Simulation summary

3C-silicon carbide; GFN1-xTB (tight binding); ΔE relative to R3m -12.21 meV atom⁻¹